First-principles data

| Crystal | Space group | System | Method | Remark | Result |
|---|---|---|---|---|---|
| NiAl (nickel monoaluminide) | Pm-3m | ledge along [1-11] on the (110)-oriented surface, not reconstructed, height of one monolayer | LDA on rescaled PBEsol geometries | the same calculation in r2SCAN+rVV10 missed its lab check | step line energy normalised by that of a step running along [001] 1.52; step formation energy β per unit length extrapolated to infinite terrace width from 5.8–12.9 Å wide terraces 140.2 meV/Å |
| amorphous Si3N4 with 4.3 NH2 and 4.3 NH per 100 Å² of surface | - | reaction Mo(cht)(CO)3 → Mo(cht)(CO)2* + CO (Mo(cht)(CO)3 = tricarbonyl(cycloheptatriene)molybdenum), surface cell area 1.16 nm², p = 10 Pa | transition-state theory on r²SCAN+rVV10 | not checked against measurements; its edge-sharing tetrahedra may be unusually reactive; one patch of a glass that a learned potential made; the slab has a lower form | Arrhenius activation energy for desorption of the gaseous product at 250 °C 0.09 eV; log10(ν_des / s⁻¹) of the gaseous product at 250 °C 13.6; log10 of the rate coefficient for desorption of the gaseous product in s⁻¹ at 250 °C 12.8 |
| the gas-phase dissociation PF2Cl⁺ → PFCl⁺ + F | - | - | ωB97M-V//ωB97X-D3(BJ) | not checked against measurements | ΔE_diss(0 K) 3.24 eV |
| Si(110)–SiO2 interface | - | Si atom (bonded to 3 O at 1.63 to 1.64 Å and 1 Si at 2.55 Å; 1.4 Å from the defect's centre; 4.5 Å into the amorphous SiO2 from the interface) at an O vacancy (charge 0; 5.5 Å into the amorphous SiO2 from the interface) in a stack | HSE06 ΔSCF | atoms' shifts narrowly missed their lab check; one small model of the interface; the frozen core made Si's shifts 12% too large in test molecules | Si 2p CLS vs. the same atom with the defect absent -0.57 eV |
| CaTiO3 crystallized as a defect pyrochlore | - | I-42d, stress-free | r²SCAN+rVV10 | not checked against measurements; the defect-pyrochlore cell's phonons weren't tested | smallest lattice constant 9.994 Å; intermediate unit-cell dimension 9.994 Å; lattice constant along the longest crystallographic axis 10.000 Å; formula unit volume V_fu 62.43 Å³; largest deviation of an atom from its ideal position 0.19 Å |
| gas-phase dissociative electron attachment e⁻ + MoCpH(CO)2 → MoCp(CO)2⁻ + H | - | - | PBE0-D3(BJ)//ωB97X-D3(BJ) | not checked against measurements; a ground state's spin is unsure | thermochemical threshold E_th(0 K) 1.04 eV |
| amorphous SiO_x (x = 1.75) in a supercell of composition Si40O70 | - | reaction Si-Si + H2O → Si-OH + H-Si of one molecule with one Si-Si bond, at one 2.32 Å bond picked for a low transition state and as typical, with the attacked Si bonded to 3 O and 1 Si, and the leaving Si to 3 O and 1 Si at angles of 103°, 111° and 119° to the bond | transition-state theory on r²SCAN+rVV10 | not checked against measurements; the glass is a bond-switching model; other bonds change too; no tunnelling or back reaction | common logarithm of the preexponential factor A in s⁻¹ (T = 25 °C, zero-point contribution included) 13.5; log10 rate coefficient (s⁻¹, molecule already at the bond, 400 °C) -3.0; log10 per-bond rate (s⁻¹, equilibrated with 1 bar of gas, 400 °C) -6.3; common logarithm of the preexponential factor A in s⁻¹ (T = 400 °C, zero-point contribution included) 12.3; log10 rate coefficient (s⁻¹, molecule already at the bond, 900 °C) 3.2; log10 per-bond rate (s⁻¹, equilibrated with 1 bar of gas, 900 °C) -1.4 |
| gaseous Mo(NtBu)2Cl | - | name: bis(tert-butylimido)chloromolybdenum | ωB97M-V without VV10//ωB97X-D3(BJ) | not checked against measurements | mean static electronic polarisability 26.7 Å³ |